According to transition-state theory on HSE06-D3(BJ)//r2SCAN+rVV10, the reaction AlH3(NMe3) → AlH3* + NMe3 (AlH3(NMe3) = trihydrido(trimethylamine)aluminium) on amorphous SiO2 surface with an OH density of 4.1 nm⁻² (1.45 nm² cell, gas at 10 Pa) (remark: r2SCAN+rVV10 missed its lab check on sticking probabilities; one patch of a glass that a learned potential made; the saddle may be that of another motion; the slab has a lower form) has a log10(r_net / s⁻¹) per site at 150 °C, competing reactions neglected of 0.7, a log10(r_net / s⁻¹) per site at 250 °C, competing reactions neglected of 2.4, a log10(r_net / s⁻¹) per site at 350 °C, competing reactions neglected of 2.5 and a log10(r_net / s⁻¹) per site at 450 °C, competing reactions neglected of 2.5.